Relaxed structures from a DFT study of interstitial H in amorphous In-Ga-Sn-Zn oxide (In:Ga:Sn:Zn = 2:1:1:2)

They can include metastable forms and reference structures, such as a clean host or a free molecule. Learned potentials proposed many of the starting structures, and made any amorphous part.

A periodic cell (Ga10HIn20O85Sn10Zn20, charge +1), relaxed in r2SCAN:
146
Lattice="12.0614 0 0 0 12.0614 0 0 0 12.0614" pbc="T T T"
O 9.081 0.16 0
O 2.049 2.922 -0.001
O 5.121 10.502 0.04
In 5.467 1.542 0.144
O 10.269 9.53 0.114
O 7.252 2.639 0.168
O 0.568 8.142 0.235
Sn 0.2 10.207 0.224
O 3.558 0.584 0.519
O 2.63 5.738 0.468
O 11.269 2.992 0.849
O 3.659 8.314 0.872
Zn 6.734 9.988 0.926
In 1.029 4.49 0.969
Ga 2.102 7.411 0.954
O 6.58 7.887 1.035
O 6.629 5.059 1.205
O 4.489 3.249 1.264
Zn 11.518 1.119 1.445
O 6.106 0.285 1.745
Sn 2.793 2.098 1.746
Zn 8.275 0.172 1.833
O 9.928 7.357 1.94
Zn 4.288 11.088 1.861
Zn 7.464 3.337 2.043
In 7.958 6.451 2.089
Ga 4.996 8.009 2.067
Zn 9.589 9.295 2.069
Ga 10.47 3.938 2.179
O 0.04 10.068 2.234
O 7.943 10.309 2.289
O 1.176 1.062 2.435
Zn 5.063 4.693 2.443
O 11.773 5.202 2.424
O 8.859 4.585 2.519
O 2.099 3.757 2.702
O 1.633 7.422 2.749
O 10.123 0.513 2.75
O 5.215 9.546 3.049
O 4.427 6.575 3.135
O 3.753 0.896 3.153
O 7.804 1.732 3.226
O 2.669 10.502 3.255
Ga 1.328 9.208 3.384
In 11.423 6.828 3.6
Zn 10.934 11.023 3.568
In 5.844 0.818 3.745
O 10.784 3.038 3.78
O 7.261 7.311 3.86
Sn 1.995 0.206 4.085
Ga 9.501 1.678 4.14
O 6.123 4.57 4.084
O 9.553 9.711 4.065
In 0.8 3.688 4.349
Ga 2.614 6.623 4.317
In 7.34 9.471 4.317
O 12.024 8.592 4.525
O 0.339 11.351 4.839
O 1.001 5.793 4.859
Sn 5.676 6.391 4.895
O 2.571 8.413 4.979
O 5.96 11.139 5.031
O 1.779 1.979 5.074
In 4.155 9.85 5.064
Zn 9.889 4.203 5.243
O 10.118 6.114 5.174
O 5.21 2.051 5.269
O 3.779 5.718 5.496
O 8.583 2.866 5.606
Zn 10.333 9.025 5.649
O 10.289 0.976 5.712
O 5.631 8.29 5.658
O 3.026 11.696 5.809
In 6.568 3.473 5.89
O 11.699 3.85 6.153
Zn 1.118 8.536 6.25
In 3.426 1.881 6.338
O 8.337 8.749 6.338
Zn 8.542 6.759 6.357
Ga 11.614 11.94 6.388
O 6.846 5.624 6.496
O 8.165 11.676 6.555
Zn 6.168 12.02 6.839
In 11.61 5.915 6.909
O 11.383 8.001 7.01
O 10.639 10.518 7.097
Sn 8.938 1.324 7.244
O 3.918 9.494 7.341
O 7.007 1.837 7.454
In 3.116 5.074 7.493
O 2.186 3.127 7.6
O 4.983 3.91 7.628
Ga 8.515 10.183 7.559
O 0.323 0.82 7.739
O 1.636 6.602 7.697
O 4.5 0.754 7.776
In 5.736 8.499 7.809
Sn 0.09 2.868 7.881
O 9.517 5.893 7.851
O 1.309 9.73 7.92
In 2.93 11.278 7.976
O 4.492 6.661 8.133
O 10.075 2.654 8.152
Zn 2.867 8.098 8.242
O 6.65 10.418 8.254
Sn 6.089 5.481 8.551
Sn 11.467 9.304 8.589
O 11.864 4.755 8.66
Zn 9.191 4.271 8.838
O 7.191 7.198 8.804
In 5.585 2.233 8.935
O 9.348 9.339 9.053
O 7.195 3.953 9.245
Zn 9.259 7.219 9.25
O 9.091 0.26 9.288
O 2.177 0.812 9.771
O 2.596 4.612 9.839
In 0.97 6.079 9.812
O 11.366 7.629 9.79
O 3.954 10.979 9.819
O 0.295 2.523 9.927
Zn 0.17 0.512 10.006
O 5.326 8.732 10.035
O 11.467 10.685 10.076
Ga 2.26 2.706 10.175
O 2.349 7.811 10.16
Sn 5.94 10.748 10.178
O 6.376 0.708 10.382
H 1.668 8.444 10.443
O 4.33 2.677 10.549
O 9.268 3.637 10.731
O 5.726 5.638 10.674
Sn 9.42 10.746 10.695
In 8.481 1.677 10.774
Zn 11.152 3.65 10.986
In 6.79 7.572 10.99
O 7.595 9.916 11.086
Ga 2.873 11.825 11.101
O 8.752 6.73 11.162
Zn 3.761 9.11 11.179
Zn 7.413 4.497 11.381
In 4.049 4.622 11.478
O 11.879 5.45 11.521
O 2.072 10.259 11.576
In 10.7 7.255 11.923
O 0.057 0.118 11.999

A periodic cell (Ga10HIn20O85Sn10Zn20, charge +1), relaxed in HSE06:
146
Lattice="12.0614 0 0 0 12.0614 0 0 0 12.0614" pbc="T T T"
O 2.037 2.909 0.029
O 5.134 10.51 0.032
In 5.457 1.543 0.145
O 10.279 9.537 0.1
O 7.238 2.623 0.163
O 0.567 8.147 0.242
Sn 0.197 10.205 0.219
O 3.562 0.592 0.516
O 2.627 5.726 0.476
O 11.275 3.006 0.867
Ga 2.104 7.406 0.947
O 3.669 8.291 0.855
Zn 6.757 9.961 0.895
In 1.028 4.489 0.976
O 6.578 7.877 1.022
O 6.647 5.055 1.207
O 4.476 3.252 1.271
Zn 11.541 1.127 1.445
Zn 8.278 0.163 1.844
O 6.099 0.306 1.757
Sn 2.797 2.094 1.76
O 9.915 7.357 1.931
Zn 4.322 11.103 1.859
Zn 7.484 3.326 2.03
In 7.962 6.444 2.092
Ga 4.999 8.01 2.06
Zn 9.593 9.29 2.067
Ga 10.489 3.956 2.198
O 0.041 10.077 2.222
O 7.935 10.299 2.283
O 1.2 1.037 2.432
Zn 5.076 4.702 2.44
O 11.762 5.248 2.385
O 8.867 4.582 2.505
O 2.063 3.733 2.705
O 1.659 7.438 2.744
O 10.13 0.531 2.751
O 5.206 9.543 3.045
O 4.44 6.583 3.136
O 3.759 0.894 3.158
O 7.806 1.729 3.236
O 2.664 10.498 3.269
Ga 1.323 9.21 3.362
In 11.43 6.814 3.62
Zn 10.944 11.039 3.566
In 5.845 0.82 3.754
O 10.798 3.056 3.796
O 7.248 7.317 3.845
Sn 2.006 0.193 4.084
Ga 9.505 1.69 4.137
O 6.108 4.576 4.102
O 9.551 9.731 4.056
Ga 2.616 6.638 4.317
In 7.347 9.468 4.301
In 0.822 3.678 4.38
O 12.019 8.591 4.501
O 1.014 5.783 4.83
O 0.341 11.377 4.845
Sn 5.675 6.396 4.893
O 2.572 8.418 4.983
O 5.972 11.132 5.02
O 1.803 1.963 5.059
In 4.165 9.835 5.051
O 10.13 6.113 5.188
O 5.218 2.042 5.284
Zn 9.908 4.193 5.274
O 3.785 5.739 5.493
O 8.572 2.875 5.615
Zn 10.331 9.046 5.646
O 10.263 0.974 5.712
O 5.635 8.283 5.664
O 3.037 11.678 5.809
In 6.562 3.477 5.892
O 11.719 3.868 6.167
Zn 1.104 8.588 6.227
In 3.425 1.869 6.335
O 8.349 8.755 6.327
Zn 8.537 6.758 6.372
Ga 11.607 11.963 6.388
O 6.834 5.625 6.496
O 8.167 11.685 6.595
Zn 6.172 12.022 6.838
In 11.598 5.927 6.933
O 11.398 8.008 7.005
O 10.664 10.521 7.09
Sn 8.929 1.338 7.245
O 3.913 9.463 7.338
O 7.005 1.847 7.468
O 2.182 3.155 7.539
In 3.122 5.073 7.469
O 4.987 3.912 7.635
Ga 8.497 10.173 7.564
O 0.314 0.853 7.728
O 1.634 6.568 7.712
O 4.49 0.755 7.774
In 5.718 8.485 7.818
Sn 0.099 2.883 7.89
O 9.514 5.902 7.864
O 1.315 9.729 7.925
In 2.964 11.243 7.961
O 10.079 2.659 8.126
O 4.487 6.645 8.144
Zn 2.844 8.077 8.248
O 6.633 10.4 8.254
Sn 6.083 5.478 8.548
Sn 11.472 9.31 8.582
O 11.848 4.756 8.665
Zn 9.188 4.261 8.839
O 7.17 7.192 8.8
In 5.571 2.231 8.935
O 9.357 9.353 9.041
O 7.188 3.97 9.248
O 9.09 0.269 9.303
Zn 9.264 7.237 9.255
O 2.18 0.824 9.798
In 0.967 6.061 9.81
O 11.379 7.644 9.784
O 3.955 10.975 9.815
O 0.293 2.529 9.926
O 2.575 4.582 9.858
Zn 0.174 0.512 10.003
O 5.336 8.732 10.045
O 11.46 10.685 10.061
Ga 2.244 2.696 10.222
O 2.333 7.796 10.169
Sn 5.942 10.744 10.177
O 6.355 0.702 10.378
H 1.65 8.415 10.458
O 4.341 2.684 10.559
O 9.26 3.602 10.726
O 5.71 5.632 10.674
Sn 9.428 10.752 10.69
In 8.466 1.657 10.784
Zn 11.142 3.65 11.002
In 6.783 7.551 10.985
O 7.603 9.931 11.062
Ga 2.882 11.82 11.103
O 8.76 6.769 11.152
Zn 3.759 9.113 11.178
Zn 7.385 4.468 11.369
In 4.035 4.622 11.469
O 11.883 5.456 11.518
O 2.064 10.267 11.576
In 10.707 7.26 11.922
O 0.025 0.101 11.993
O 9.061 0.146 12.059

A periodic cell (Ga10HIn20O85Sn10Zn20, charge +1), relaxed in r2SCAN:
146
Lattice="12.0614 0 0 0 12.0614 0 0 0 12.0614" pbc="T T T"
O 9.078 0.157 0.005
O 5.117 10.52 0.047
In 5.478 1.527 0.148
O 10.264 9.521 0.103
O 7.252 2.641 0.166
O 0.569 8.13 0.217
Sn 0.204 10.189 0.175
O 3.56 0.598 0.526
O 2.648 5.741 0.481
O 11.283 2.994 0.852
Ga 2.107 7.42 0.933
O 3.658 8.336 0.865
Zn 6.724 9.994 0.93
In 1.038 4.501 0.975
O 6.578 7.89 1.048
O 6.633 5.062 1.21
O 4.504 3.246 1.278
Zn 11.526 1.11 1.434
Zn 8.279 0.171 1.841
O 6.112 0.283 1.754
Sn 2.799 2.106 1.754
O 9.928 7.362 1.945
Zn 4.272 11.084 1.86
Zn 7.468 3.338 2.04
In 7.957 6.454 2.101
Ga 4.985 8.016 2.064
Zn 9.592 9.302 2.064
Ga 10.478 3.936 2.181
O 0.043 10.084 2.197
O 7.942 10.307 2.286
O 1.178 1.076 2.438
O 11.778 5.201 2.431
O 8.865 4.586 2.512
Zn 5.066 4.703 2.455
O 10.13 0.519 2.749
O 2.11 3.769 2.707
O 1.642 7.431 2.736
O 4.427 6.583 3.143
O 5.214 9.543 3.06
O 3.756 0.907 3.162
O 7.809 1.738 3.227
O 2.67 10.517 3.245
Ga 1.328 9.22 3.333
In 11.422 6.832 3.599
Zn 10.947 11.023 3.555
In 5.846 0.823 3.748
O 10.789 3.044 3.787
O 7.269 7.314 3.88
Sn 1.997 0.218 4.088
Ga 9.506 1.683 4.141
O 6.122 4.582 4.095
O 9.549 9.732 4.06
In 0.804 3.704 4.348
Ga 2.612 6.641 4.321
In 7.338 9.476 4.313
O 12.008 8.624 4.48
O 0.343 11.359 4.842
O 0.998 5.813 4.856
Sn 5.672 6.401 4.907
O 2.562 8.433 4.978
O 5.963 11.143 5.034
O 1.782 1.994 5.078
In 4.156 9.857 5.068
O 10.123 6.12 5.176
O 5.219 2.058 5.27
Zn 9.897 4.208 5.252
O 3.772 5.736 5.51
O 8.589 2.872 5.61
Zn 10.312 9.044 5.649
O 10.286 0.978 5.715
O 5.622 8.291 5.68
O 3.025 11.709 5.811
In 6.576 3.478 5.895
O 11.71 3.864 6.159
Zn 1.063 8.623 6.177
In 3.436 1.901 6.335
Zn 8.543 6.761 6.348
O 8.342 8.752 6.332
Ga 11.613 11.949 6.389
O 6.849 5.626 6.506
O 8.165 11.674 6.572
Zn 6.171 12.022 6.844
In 11.617 5.929 6.917
O 11.388 8.018 6.99
O 10.651 10.523 7.101
Sn 8.943 1.324 7.252
O 3.903 9.517 7.337
O 7.015 1.843 7.46
In 3.116 5.083 7.509
O 2.191 3.13 7.615
O 4.989 3.904 7.628
Ga 8.491 10.171 7.568
O 0.323 0.828 7.742
O 1.618 6.597 7.709
O 4.508 0.766 7.772
In 5.691 8.492 7.838
Sn 0.093 2.88 7.887
O 9.517 5.904 7.851
O 1.309 9.732 7.922
In 2.933 11.314 7.981
O 10.08 2.659 8.153
O 4.495 6.643 8.166
Zn 2.741 8.179 8.163
O 6.635 10.409 8.26
Sn 6.099 5.475 8.555
Sn 11.465 9.299 8.592
O 11.86 4.764 8.675
Zn 9.21 4.28 8.847
O 7.18 7.205 8.82
In 5.594 2.234 8.94
O 9.347 9.337 9.052
O 9.099 0.266 9.294
O 7.204 3.959 9.264
Zn 9.24 7.221 9.254
O 2.179 0.823 9.761
O 2.605 4.622 9.848
In 0.965 6.114 9.827
O 11.368 7.623 9.781
O 3.95 10.995 9.822
O 0.301 2.529 9.931
Zn 0.167 0.518 10.002
H 3.412 7.023 10.007
O 2.638 7.604 10.117
O 5.309 8.736 10.057
O 11.468 10.68 10.077
Ga 2.263 2.72 10.163
Sn 5.932 10.744 10.19
O 6.383 0.704 10.382
O 4.335 2.661 10.551
O 9.278 3.64 10.738
O 5.699 5.642 10.681
Sn 9.414 10.746 10.697
In 8.489 1.681 10.781
Zn 11.163 3.658 10.99
In 6.778 7.574 11.004
O 7.591 9.912 11.087
Ga 2.873 11.853 11.104
O 8.745 6.731 11.167
Zn 3.677 9.143 11.152
Zn 7.415 4.504 11.385
In 4.054 4.579 11.515
O 11.884 5.457 11.528
O 2.085 10.29 11.59
In 10.697 7.255 11.926
O 0.057 0.114 11.984
O 2.07 2.94 12.06

A periodic cell (Ga10HIn20O85Sn10Zn20, charge +1), relaxed in HSE06:
146
Lattice="12.0614 0 0 0 12.0614 0 0 0 12.0614" pbc="T T T"
O 9.061 0.145 0.002
O 2.06 2.929 0.024
O 5.128 10.526 0.039
In 5.47 1.527 0.148
O 10.275 9.527 0.089
O 7.24 2.626 0.163
O 0.569 8.137 0.229
Sn 0.202 10.189 0.172
O 3.564 0.607 0.522
O 2.642 5.729 0.487
O 11.29 3.007 0.87
Ga 2.108 7.413 0.931
O 3.667 8.311 0.851
Zn 6.746 9.967 0.899
In 1.035 4.499 0.98
O 6.575 7.879 1.035
O 6.647 5.059 1.215
O 4.49 3.252 1.282
Zn 11.548 1.119 1.436
O 6.103 0.301 1.764
Sn 2.803 2.103 1.764
Zn 8.284 0.163 1.851
O 9.914 7.36 1.937
Zn 4.303 11.098 1.858
Zn 7.487 3.328 2.03
In 7.96 6.448 2.106
Ga 4.987 8.015 2.059
Zn 9.598 9.296 2.062
Ga 10.495 3.953 2.2
O 0.039 10.094 2.186
O 7.936 10.298 2.278
O 1.203 1.051 2.433
O 11.768 5.245 2.396
O 8.873 4.583 2.496
Zn 5.077 4.712 2.452
O 2.074 3.744 2.708
O 1.666 7.45 2.736
O 10.136 0.537 2.753
O 4.436 6.591 3.147
O 5.207 9.54 3.057
O 3.761 0.907 3.164
O 7.809 1.733 3.237
Ga 1.32 9.226 3.311
O 2.664 10.513 3.255
In 11.426 6.82 3.619
Zn 10.954 11.04 3.558
In 5.847 0.823 3.754
O 10.802 3.061 3.803
O 7.25 7.32 3.863
Sn 2.01 0.207 4.086
Ga 9.508 1.695 4.141
O 6.105 4.586 4.113
O 9.544 9.75 4.054
Ga 2.612 6.66 4.326
In 7.343 9.474 4.294
In 0.825 3.695 4.378
O 12.001 8.625 4.455
O 1.01 5.803 4.828
O 0.349 11.38 4.847
Sn 5.67 6.404 4.907
O 2.561 8.44 4.988
O 5.976 11.135 5.022
O 1.808 1.98 5.061
In 4.166 9.841 5.059
O 10.133 6.117 5.19
O 5.23 2.046 5.284
Zn 9.917 4.197 5.284
O 3.776 5.758 5.51
O 8.58 2.879 5.616
Zn 10.305 9.067 5.65
O 10.259 0.971 5.715
O 5.622 8.281 5.689
O 3.038 11.693 5.809
In 6.572 3.48 5.895
O 11.731 3.883 6.172
Zn 1.044 8.688 6.152
In 3.436 1.894 6.331
O 8.35 8.754 6.325
Zn 8.538 6.758 6.366
Ga 11.61 11.971 6.389
O 6.838 5.625 6.505
O 8.167 11.677 6.616
Zn 6.175 12.027 6.838
In 11.609 5.942 6.94
O 11.401 8.025 6.985
O 10.683 10.526 7.093
Sn 8.937 1.331 7.257
O 3.898 9.49 7.336
O 7.017 1.85 7.473
In 3.122 5.083 7.49
O 2.188 3.16 7.555
O 4.994 3.904 7.634
Ga 8.461 10.155 7.577
O 0.319 0.863 7.729
O 1.616 6.567 7.72
O 4.498 0.769 7.768
In 5.669 8.474 7.85
Sn 0.102 2.896 7.895
O 9.515 5.91 7.866
O 1.313 9.736 7.921
In 2.969 11.285 7.966
O 10.085 2.664 8.125
O 4.492 6.622 8.18
Zn 2.707 8.167 8.163
O 6.614 10.387 8.261
Sn 6.095 5.469 8.553
Sn 11.467 9.305 8.584
O 11.849 4.765 8.678
Zn 9.205 4.268 8.847
O 7.16 7.196 8.816
In 5.582 2.23 8.94
O 9.354 9.352 9.04
O 9.103 0.276 9.31
O 7.197 3.971 9.266
Zn 9.242 7.238 9.259
O 2.182 0.833 9.784
In 0.963 6.099 9.824
O 11.387 7.639 9.773
O 3.952 10.991 9.816
O 0.299 2.535 9.93
O 2.587 4.593 9.865
Zn 0.171 0.519 10.001
H 3.407 7.017 9.991
O 2.634 7.59 10.115
O 5.317 8.734 10.068
O 11.462 10.678 10.062
Ga 2.246 2.71 10.208
Sn 5.933 10.738 10.191
O 6.364 0.697 10.379
O 4.347 2.667 10.561
O 9.271 3.606 10.733
O 5.688 5.631 10.683
Sn 9.423 10.753 10.692
In 8.475 1.663 10.791
Zn 11.153 3.659 11.006
In 6.769 7.55 10.999
O 7.599 9.928 11.063
Ga 2.884 11.848 11.105
O 8.755 6.767 11.157
Zn 3.675 9.14 11.154
Zn 7.389 4.475 11.377
In 4.04 4.577 11.508
O 11.889 5.463 11.525
O 2.079 10.298 11.592
In 10.705 7.262 11.925
O 0.023 0.098 11.979

A periodic cell (Ga10HIn20O85Sn10Zn20, charge +1), relaxed in r2SCAN:
146
Lattice="12.0614 0 0 0 12.0614 0 0 0 12.0614" pbc="T T T"
In 5.375 1.842 0.032
O 7.275 2.699 0.133
O 2.068 2.873 0.099
O 10.256 9.54 0.09
O 0.568 8.193 0.228
Sn 0.183 10.224 0.236
O 5.253 10.597 0.201
O 3.638 0.643 0.52
O 2.742 5.812 0.509
O 11.298 2.992 0.835
Ga 2.094 7.471 0.948
O 3.676 8.409 0.862
Zn 6.854 9.816 0.931
In 1.136 4.513 0.967
O 6.594 7.835 1.01
H 5.795 11.736 1.11
O 6.63 5.065 1.221
Zn 11.567 1.151 1.44
O 6.254 0.441 1.567
Zn 3.754 10.498 1.597
O 4.674 2.967 1.7
Zn 8.341 0.189 1.794
Sn 2.852 2.063 1.838
O 9.913 7.371 1.953
Zn 7.397 3.34 2.073
Ga 10.49 3.937 2.149
In 7.972 6.418 2.109
Ga 5.027 7.95 2.055
Zn 9.681 9.333 2.112
O 11.925 10.02 2.248
O 11.772 5.233 2.326
O 7.973 10.338 2.301
Zn 5.001 4.718 2.365
O 1.188 1.043 2.457
O 8.867 4.551 2.527
O 10.123 0.574 2.728
O 2.115 3.759 2.743
O 1.611 7.428 2.733
O 5.128 9.489 3.041
O 4.404 6.544 3.106
O 3.72 0.787 3.228
O 7.752 1.71 3.231
O 2.516 10.429 3.155
Ga 1.192 9.174 3.412
In 5.775 0.759 3.637
In 11.398 6.774 3.588
Zn 10.881 11.113 3.614
O 10.793 3.052 3.769
O 7.237 7.346 3.835
Sn 1.983 0.13 4.087
Ga 9.466 1.708 4.134
O 6.117 4.573 4.069
O 9.553 9.76 4.108
Ga 2.597 6.625 4.293
In 7.379 9.496 4.339
In 0.81 3.631 4.371
O 11.976 8.505 4.571
O 0.996 5.763 4.832
O 0.325 11.302 4.849
Sn 5.684 6.386 4.87
O 2.541 8.411 4.973
O 5.973 11.107 4.982
O 1.743 1.89 5.087
In 4.169 9.793 5.06
Zn 9.885 4.191 5.235
O 10.097 6.101 5.163
O 5.246 1.936 5.274
O 3.784 5.765 5.489
O 8.585 2.851 5.593
O 10.28 0.953 5.688
O 5.618 8.255 5.702
Zn 10.351 9.076 5.687
In 6.555 3.433 5.828
O 3.023 11.584 5.795
O 11.694 3.834 6.149
In 3.429 1.842 6.293
Zn 1.141 8.41 6.307
O 8.339 8.77 6.341
Zn 8.546 6.793 6.356
Ga 11.641 11.974 6.392
O 6.884 5.627 6.455
O 8.155 11.658 6.566
Zn 6.162 12.059 6.771
In 11.581 5.909 6.859
O 11.355 8.003 7.052
O 10.689 10.554 7.116
Sn 8.949 1.306 7.251
O 7.016 1.83 7.449
In 3.124 5.088 7.428
O 3.902 9.445 7.398
O 2.203 3.182 7.45
O 5.037 3.907 7.545
O 1.625 6.653 7.627
Ga 8.446 10.178 7.597
O 0.383 0.836 7.741
O 4.476 0.714 7.762
O 9.499 5.879 7.83
Sn 0.149 2.892 7.893
In 5.709 8.5 7.855
O 1.349 9.678 8.006
In 2.937 11.255 7.998
O 10.123 2.622 8.14
O 4.505 6.553 8.283
Zn 2.823 8.111 8.347
O 6.608 10.424 8.304
Sn 6.215 5.462 8.46
O 11.827 4.786 8.629
Sn 11.481 9.345 8.598
O 7.23 7.248 8.732
Zn 9.271 4.253 8.848
In 5.559 2.239 8.893
O 9.357 9.373 9.053
Zn 9.328 7.216 9.222
O 9.068 0.268 9.277
O 7.235 3.948 9.254
O 2.48 4.657 9.727
O 2.22 0.851 9.799
In 0.862 6.185 9.751
O 11.331 7.668 9.801
O 0.387 2.581 9.934
O 3.872 10.896 9.927
Zn 0.219 0.573 10.013
O 5.319 8.745 10.117
O 11.509 10.716 10.094
O 2.595 7.505 10.221
Ga 2.385 2.783 10.316
Sn 5.903 10.774 10.252
O 6.325 0.73 10.383
O 4.325 2.797 10.463
O 5.859 5.756 10.618
O 9.326 3.639 10.72
Sn 9.434 10.769 10.679
In 8.471 1.706 10.761
In 3.831 5.818 10.777
In 6.915 7.65 10.93
Zn 11.206 3.662 11.004
Zn 3.545 9.079 11.01
O 8.809 6.747 11.13
O 7.605 9.912 11.076
Ga 2.846 11.905 11.169
Zn 7.368 4.522 11.388
O 11.939 5.48 11.525
O 2.19 10.365 11.947
O 0.106 0.135 11.998
O 9.118 0.184 12.028
In 10.719 7.259 11.957

A periodic cell (Ga10HIn20O85Sn10Zn20, charge +1), relaxed in HSE06:
146
Lattice="12.0614 0 0 0 12.0614 0 0 0 12.0614" pbc="T T T"
In 5.36 1.822 0.033
O 7.247 2.683 0.118
O 2.068 2.88 0.111
O 10.263 9.545 0.073
O 0.559 8.204 0.234
Sn 0.176 10.226 0.233
O 5.25 10.596 0.188
O 3.631 0.644 0.52
O 2.715 5.819 0.499
O 11.312 3.009 0.856
Ga 2.083 7.475 0.947
O 3.67 8.401 0.861
Zn 6.856 9.806 0.913
In 1.131 4.513 0.971
O 6.584 7.826 1.002
H 5.791 11.73 1.114
O 6.637 5.061 1.228
Zn 11.586 1.163 1.452
O 6.249 0.427 1.572
Zn 3.755 10.472 1.6
O 4.659 2.964 1.685
Zn 8.351 0.167 1.804
Sn 2.85 2.063 1.839
O 9.903 7.364 1.949
Zn 7.426 3.321 2.044
In 7.972 6.413 2.11
Ga 5.025 7.939 2.054
Zn 9.697 9.323 2.116
Ga 10.511 3.953 2.172
O 11.912 10.023 2.238
O 11.771 5.266 2.31
O 7.972 10.312 2.294
Zn 5.02 4.701 2.38
O 1.21 1.033 2.461
O 8.874 4.548 2.493
O 10.124 0.591 2.736
O 2.09 3.742 2.739
O 1.622 7.448 2.732
O 5.1 9.479 3.033
O 4.409 6.541 3.112
O 2.498 10.44 3.145
O 3.73 0.805 3.234
O 7.749 1.702 3.228
Ga 1.182 9.182 3.397
In 5.777 0.75 3.63
In 11.407 6.762 3.611
Zn 10.892 11.131 3.616
O 10.804 3.065 3.787
O 7.216 7.347 3.82
Sn 2.005 0.131 4.087
Ga 9.459 1.72 4.139
O 6.095 4.571 4.101
O 9.555 9.78 4.106
Ga 2.604 6.641 4.29
In 7.399 9.489 4.328
In 0.833 3.631 4.391
O 11.974 8.508 4.558
O 1.013 5.761 4.808
O 0.335 11.342 4.846
Sn 5.679 6.386 4.876
O 2.545 8.42 4.97
In 4.185 9.775 5.049
O 5.997 11.091 4.953
O 1.787 1.893 5.075
O 10.111 6.093 5.181
O 5.286 1.887 5.311
Zn 9.915 4.172 5.277
O 3.786 5.782 5.492
O 8.577 2.855 5.587
O 10.251 0.944 5.693
O 5.62 8.244 5.708
Zn 10.354 9.104 5.693
In 6.558 3.431 5.835
O 3.046 11.561 5.783
O 11.728 3.854 6.162
In 3.44 1.851 6.298
Zn 1.137 8.425 6.295
O 8.348 8.772 6.333
Zn 8.545 6.788 6.375
Ga 11.643 12 6.388
O 6.875 5.629 6.459
O 8.144 11.665 6.609
Zn 6.161 0.05 6.721
In 11.57 5.922 6.886
O 11.365 8.011 7.052
O 10.729 10.562 7.108
Sn 8.952 1.301 7.271
O 2.208 3.203 7.425
In 3.123 5.093 7.419
O 3.901 9.416 7.396
O 7.035 1.854 7.476
O 5.046 3.9 7.544
O 1.622 6.64 7.627
Ga 8.403 10.162 7.606
O 0.38 0.876 7.722
O 4.468 0.718 7.754
Sn 0.158 2.909 7.903
O 9.5 5.884 7.851
In 5.693 8.484 7.862
O 1.359 9.682 8.007
In 2.974 11.223 7.975
O 10.127 2.638 8.103
O 4.5 6.538 8.279
O 6.594 10.392 8.313
Zn 2.803 8.099 8.35
Sn 6.201 5.463 8.456
O 11.833 4.792 8.632
Sn 11.49 9.358 8.59
O 7.207 7.242 8.729
In 5.553 2.23 8.894
Zn 9.254 4.24 8.855
O 9.366 9.392 9.038
Zn 9.34 7.237 9.227
O 9.078 0.282 9.288
O 7.218 3.977 9.273
O 2.481 4.65 9.738
O 2.215 0.858 9.823
In 0.86 6.18 9.758
O 11.353 7.686 9.79
O 0.388 2.591 9.931
O 3.88 10.898 9.913
Zn 0.224 0.581 10.026
O 5.321 8.743 10.125
O 11.5 10.72 10.082
O 2.59 7.499 10.224
Sn 5.906 10.764 10.25
Ga 2.385 2.778 10.335
O 6.314 0.715 10.377
O 4.327 2.772 10.46
O 5.827 5.769 10.619
O 9.324 3.592 10.712
Sn 9.439 10.768 10.672
In 8.458 1.686 10.774
In 3.81 5.822 10.78
In 6.907 7.641 10.925
Zn 11.197 3.66 11.019
Zn 3.549 9.077 11.017
O 8.817 6.793 11.12
O 7.608 9.915 11.058
Ga 2.863 11.896 11.163
Zn 7.298 4.5 11.38
O 11.932 5.489 11.523
O 2.174 10.368 11.929
O 0.063 0.12 12.004
O 9.092 0.163 12.022
In 10.72 7.269 11.956
